Task: estimate the transition-state theory on HSE06-D3(BJ)//r2SCAN+rVV10 result for the reaction butanal → C4H8O(CH3)* (in which the surface's Si-C bond parts, with what it took from the surface in brackets) on methylated amorphous SiO2 (a model of SiOCH), with 2.8 Si-CH3 and 1.4 OH per nm² (1.45 nm² cell, gas at 10 Pa) (remark: r2SCAN+rVV10 missed its lab check on sticking probabilities; one patch of a glass that a learned potential made; the slab may have a lower form; with estimated vibrations).
Answer: log10(net TOF / s⁻¹) at 150 °C, without competing reactions -25.2, log10(net TOF / s⁻¹) at 250 °C, without competing reactions -20.5, log10(net TOF / s⁻¹) at 350 °C, without competing reactions -17.4 and log10(net TOF / s⁻¹) at 450 °C, without competing reactions -15.1

Task: estimate the transition-state theory on rev-vdW-DF2//r2SCAN+rVV10 result for the reaction [C2H3O2]* + Mo(MeCp)(CO)2(NO) → [C2H3O2]Mo(MeCp)(CO)(NO)* + CO (Mo(MeCp)(CO)2(NO) = dicarbonyl(methylcyclopentadienyl)(nitrosyl)molybdenum) at a full inhibitor layer of acetic acid (bound by AcOH + NH2* → C2H3O2* + NH3; 4.3 per nm²), less one molecule per cell, on amorphous Si3N4 with 4.3 NH2 and 4.3 NH per nm² (1.16 nm² cell, gas at 10 Pa) (remark: not checked against measurements; its edge-sharing tetrahedra may be unusually reactive; one patch of a glass that a learned potential made; the slab has a lower form; with estimated vibrations).
Answer: log10(net TOF / s⁻¹) at 150 °C, without competing reactions -12.7, log10(net TOF / s⁻¹) at 250 °C, without competing reactions -10.5 and log10(net TOF / s⁻¹) at 350 °C, without competing reactions -8.9

Q: What does transition-state theory on r2SCAN+rVV10 give for the reaction O-H* + HfCp2Cl2 → O-Hf(C5H5)2Cl* + HCl (HfCp2Cl2 = dichlorobis(cyclopentadienyl)hafnium) on amorphous Al₂O₃ with 7.2 OH/nm² (A = 1.11 nm², P = 10 Pa) (remark: this method missed its lab check on sticking probabilities; no saddle was found; one patch of a glass that a learned potential made; the slab has a lower form; with estimated vibrations)?
A: The log10(net TOF / s⁻¹) at 150 °C, without competing reactions is 4.1, the log10(net TOF / s⁻¹) at 250 °C, without competing reactions is 4.1, the log10(net TOF / s⁻¹) at 350 °C, without competing reactions is 4.0 and the log10(net TOF / s⁻¹) at 450 °C, without competing reactions is 4.0.

Q: What does transition-state theory on rev-vdW-DF2//r2SCAN+rVV10 give for the reaction [C2H3O2]* + HfCp2Cl2 → Cl* + [C2H3O2]Hf(C5H5)2Cl* (HfCp2Cl2 = dichlorobis(cyclopentadienyl)hafnium) at a full inhibitor layer of acetic acid (bound by AcOH + OH* → C2H3O2* + H2O; 6.7 per nm²), less one molecule per cell, on amorphous HfO₂ with 6.7 OH/nm² (A = 1.19 nm², P = 10 Pa) (remark: not checked against measurements; an unconfirmed saddle; one patch of a glass that a learned potential made; the product can fall back, so it assumes a further step that takes 1 s; with estimated vibrations)?
A: The log10(net TOF / s⁻¹) at 150 °C, without competing reactions is -18.6, the log10(net TOF / s⁻¹) at 250 °C, without competing reactions is -17.7 and the log10(net TOF / s⁻¹) at 350 °C, without competing reactions is -17.0.

Q: What does transition-state theory on optB88-vdW//r2SCAN+rVV10 give for the reaction C7H5O* + H2 → benzaldehyde + H* at a full inhibitor layer of benzaldehyde (bound by benzaldehyde → C7H5O* + ½ H2; 2.0 per nm²) on W(110) (clean surface) (A = 1.48 nm², P = 10 Pa) (remark: r2SCAN+rVV10 missed its lab check on layers' densities and losses; a lower path may exist; the loss may only thin the layer; with estimated vibrations)?
A: The log10(net TOF / s⁻¹) at 150 °C, without competing reactions is -33.2, the log10(net TOF / s⁻¹) at 250 °C, without competing reactions is -23.2, the log10(net TOF / s⁻¹) at 350 °C, without competing reactions is -17.6 and the log10(net TOF / s⁻¹) at 450 °C, without competing reactions is -14.0.

Q: What does transition-state theory on r2SCAN+rVV10 give for the reaction MoOF4 → MoF4* + O* on Ru(0001) (clean surface) (A = 1.01 nm², P = 10 Pa) (remark: this method missed its lab check on sticking probabilities; a lower path may exist; a structure isn't fully relaxed; an unconfirmed saddle; its electronic state is in doubt; the adsorbed molecule has a nearly broken bond; the product can fall back, so it assumes a further step that takes 1 s; with estimated vibrations)?
A: The log10(net TOF / s⁻¹) at 150 °C, without competing reactions is -2.0, the log10(net TOF / s⁻¹) at 250 °C, without competing reactions is -1.5, the log10(net TOF / s⁻¹) at 350 °C, without competing reactions is -1.2 and the log10(net TOF / s⁻¹) at 450 °C, without competing reactions is -0.9.

Q: What does transition-state theory on optB88-vdW//r2SCAN+rVV10 give for the reaction RuO4 → RuO4* (between the inhibitors) at a full inhibitor layer of butanoic acid (bound by nPrCOOH → C4H7O2* + ½ H2; 6.1 per nm²), less one molecule per cell, on bare Cu(111) (1.48 nm² cell, gas at 10 Pa) (remark: not checked against measurements; from a constrained structure, not a true saddle; the adsorbed precursor is ionized, so this holds only at about one per cell; the inhibitors move aside, over an unknown barrier; the top may be a constrained point on the way into the layer; with estimated vibrations)?
A: The log10(net TOF / s⁻¹) at 150 °C, without competing reactions is 4.3, the log10(net TOF / s⁻¹) at 250 °C, without competing reactions is 4.2 and the log10(net TOF / s⁻¹) at 350 °C, without competing reactions is 4.0.

Q: What does transition-state theory on HSE06-D3(BJ)//r2SCAN+rVV10 give for the reaction Ge2H6 → GeH3* + GeH3* (opening one of the surface's Si-Ge bonds) on Si0.5Ge0.5(100)-(2×1), with one H on each dimer atom (1.22 nm² cell, gas at 10 Pa) (remark: r2SCAN+rVV10 missed its lab check on sticking probabilities; a lower path may exist; one random arrangement of the alloy; the product can fall back, so it assumes a further step that takes 1 s; with estimated vibrations)?
A: The log10(net TOF / s⁻¹) at 150 °C, without competing reactions is -24.2, the log10(net TOF / s⁻¹) at 250 °C, without competing reactions is -21.9, the log10(net TOF / s⁻¹) at 350 °C, without competing reactions is -20.4 and the log10(net TOF / s⁻¹) at 450 °C, without competing reactions is -19.3.